{"compound": "normal Si-O bond near the interface of a-HfO2 on a-SiO2", "system": "1.3 Å into the amorphous SiO2 from interface 1, total charge 0, reaction: among the atoms of Si-O + HCl, a step that breaks Cl-H and forms O-H and Si-Cl", "method": "RPBE", "remark": "one path at one site in one model; a more direct path may be much lower; the climb out of an intermediate well exceeds this barrier; more than one step, with one saddle converged; not checked against measurements", "reverse energy barrier [eV]": 0.29}
{"compound": "Ge(100)-(2×1), with one F on each dimer atom", "system": "etch step (*Ge)2(*GeF)GeF + HCl(g) → (*Ge)2GeClF + *GeHF (HCl breaking the Ge-Ge dimer bond), 1.28 nm² cell", "method": "HSE06-D3(BJ)//r2SCAN+rVV10", "remark": "its k-points omit Γ, so the gap may be too wide", "calculated band gap of the thin slab before the reaction step, including surface states [eV]": 1.74, "position of the slab's highest filled level prior to reaction, with the vacuum level set to zero [eV]": -7.59, "E_LUMO (slab, before reaction, vs. vacuum) [eV]": -5.85, "calculated thin-slab energy gap at the reaction saddle point, taking surface states into account [eV]": 1.47, "calculated bandgap of the thin slab with surface states in the adsorbed-product configuration [eV]": 1.77}
{"compound": "Au atom inserted into amorphous Al2O3", "system": "Fermi level at mid-gap", "method": "r2SCAN+rVV10 on r2SCAN geometries", "remark": "not checked against measurements; a learned potential made the glass", "stable charge state q [e]": 1}
{"compound": "cleavage of the Si–C bond in Si(OH)3-CH3, a molecular model of low-k organosilicate glass, by aqueous HF", "system": "no further explicit waters, etchant at 1 mol/L, associative path", "method": "ωB97M-V/SMD//B3LYP-D4", "remark": "this method missed its lab check", "ΔG‡ component at 25 °C from the electronic energy in vacuum [kJ mol⁻¹]": 131.4, "continuum solvation term of the activation Gibbs energy ΔG‡ at 25 °C [kJ mol⁻¹]": -10.1, "ZPE part of the Gibbs barrier (25 °C) [kJ mol⁻¹]": 3.5, "ΔH‡_thermal (25 °C, excl. ZPE) [kJ mol⁻¹]": -4.9, "activation entropy term −TΔS‡ at 25 °C [kJ mol⁻¹]": 38.0}
{"compound": "α-quartz SiO2(0001) with 9.7 geminal silanols per nm²", "system": "etch step (*O)2Si(OH)2 + HF(g) + NH3(g) → (*O)2SiF(OH) + H2O(g) + NH3(g) (HF replacing OH, with NH3 as the proton's relay), 1.44 nm² cell", "method": "ωB97M-V//r2SCAN+rVV10 with a CCSD(T) cluster correction", "remark": "not checked against measurements; a proton is already shared or passed in the adsorbed state", "total binding energy of the two co-adsorbed molecules before reaction (negative if bound) [eV]": -1.06}
{"compound": "amorphous multicomponent oxide with In, Ga and Zn cations in a mole ratio of 3:1:1", "system": "Ga atom (bonded to 5 O; to 4 O without the defect; 3.27 Å from the defect) at an O vacancy with one H 3.9 Å away (charge -1; as H on metal; the missing O was bonded to 2 In and 1 Zn; the metals nearest to the vacant site are Ga at 1.1 Å, Zn at 1.8 Å, Zn at 2.0 Å, In at 3.3 Å and Zn at 3.4 Å)", "method": "HSE06 on r2SCAN geometries", "remark": "such values missed their lab check; a learned potential made the glass; it may ionize in a larger cell; metals trap two of the electrons, and in HSE06 such forms are almost never as stable as charge +1", "nuclear quadrupole coupling constant C_Q of ⁷¹Ga [MHz]": 25.5}
{"compound": "inward diffusion of S at the stepped Rh(211) surface", "system": "1.4 S atoms/nm², from its most stable site on the surface to that up to 2.15 Å deep", "method": "RPBE on rescaled rev-vdW-DF2 geometries", "remark": "not checked against measurements; the saddle leads to a state with a displaced host atom", "overall electronic energy barrier (w/o ZPVE) [eV]": 2.65}
{"compound": "amorphous Si3N4 with 4.3 NH2/nm² and 4.3 NH/nm²", "system": "band of the scissor of NH2 bonded to Si (4 modes per cell) at the reacting site before the step N-H* + HfCl4 → N-HfCl3* + HCl, 1.2 nm² cell", "method": "rev-vdW-DF2", "remark": "not checked against measurements; one small patch, and a learned potential made the glass", "integrated IR absorption intensity per cell, polarised along the surface normal [km/mol]": 88}
{"compound": "amorphous multicomponent oxide with In, Ga and Zn cations in a mole ratio of 2:3:1", "system": "O atom (neighbours Ga at 1.83 Å (which has 4 O), Zn at 1.92 Å (4 O), In at 2.09 Å (6 O)), defect-free, quenched sample 7", "method": "r2SCAN", "remark": "not checked against measurements; a learned potential made the glass", "O 1s XPS binding energy shift (initial-state approximation) referenced to the mean of all O sites in the defect-free film [eV]": -0.15}
{"compound": "reaction Si2Cl6* → 2 SiCl3* on Ni-terminated δ-Ni2Si(100) (axes b < a < c) precovered with 3.8 Cl per nm²", "system": "1.05 nm² cell", "method": "r2SCAN+rVV10//rev-vdW-DF2", "remark": "the same calculation in rev-vdW-DF2 missed its lab check on clean surfaces' barriers; the layer rearranges into a higher form than its reference, and a lower one may exist; the barrier may be too high, as the path starts above the reactants' lowest state; the surface itself rearranges; only an estimate, as no saddle converged", "activation energy (Ea) relative to the adsorbed reactant state [eV]": 0.51}
{"compound": "an O vacancy in amorphous In-Sn oxide (In:Sn = 9:1)", "system": "mean over sites, Fermi level at the conduction band minimum, against ½O2", "method": "r2SCAN", "remark": "a learned potential made the glass; not checked against measurements", "defect formation energy E^f[X^q] for q = +2 [eV]": 1.56}
{"compound": "InP:Hg (F-43m, N_Hg = 3.1×10²⁰ cm⁻³, 1.56% of In sites)", "system": "periodic array of neutral dopants, at the undoped r2SCAN+rVV10 lattice, no spin-orbit coupling", "method": "TASK on r2SCAN geometries", "remark": "not checked against measurements", "valence-band shift ΔEv relative to the undoped crystal, aligned at the host cores [eV]": 0.089, "VBM spectral weight [%]": 89, "Hg character at the top of the valence band [%]": 3.6, "ΔE_CBM (doped minus undoped, host cores aligned) [eV]": 0.017, "Bloch character retained by the conduction band edge [%]": 100, "Hg share of the CB edge [%]": 0.6}
{"compound": "the reaction AlHF2* → AlHF* + F* on Al-terminated Ni2Al3(10-11)", "method": "r2SCAN+rVV10//rev-vdW-DF2", "remark": "this method puts whole depositions too far uphill", "reaction energy at infinite separation of the adsorbed species [eV]": 0.27}
{"compound": "BiSbTe3", "space_group": "P2/m, No. 10", "system": "point defect Sr_Bi, an ordered alloy", "method": "DD-RSH-CAM", "nearest-neighbour Sr–Te distance, charge state -1 [Å]": 3.23, "magnitude of the Sr displacement from its lattice site for defect charge -1 [Å]": 0.03}
{"compound": "dimerized (100) face of Si0.5Ge0.5, each dimer carrying OH on its silicon atom and H on its germanium atom, with the OH groups zigzagging from side to side along the row", "system": "Si atom (in Cl5Si2; bonded to 3 Cl and Si) of the adsorbed product of the step O-H* + Si2Cl6 → O-Si(SiCl3)Cl2* + HCl (SiCl3 = trichlorosilyl), coverage 0.82 per nm²", "method": "HSE06 ΔSCF on r2SCAN+rVV10 geometries", "remark": "its lab check passed, but had no case like this; one random arrangement of the alloy; the product may have lower forms", "EB(Si 2p3/2) (adsorbate-free surface E_vac = 0, calibrated to one experimental line) [eV]": 107.88, "Si 2p3/2 core-level shift with respect to the substrate line [eV]": 4.14}
{"compound": "ZrO2 (amorphous)", "system": "one triplet O2 molecule, at one cell's lowest site, centred 1.36 Å from the nearest atom of the undisturbed glass, closest contact O to Zr 2.32 Å", "method": "r2SCAN+rVV10", "remark": "not checked against measurements; a learned potential made the glass; bonds of the glass change; the search can miss sites where the gas takes an electron or reacts; the gas is partly an ion, which semilocal DFT favours; some of the gas's spin passes to the glass", "energy of solution from the gas phase (negative if energetically favourable) [eV]": 0.83, "change in zero-point energy on dissolution [eV]": 0.06}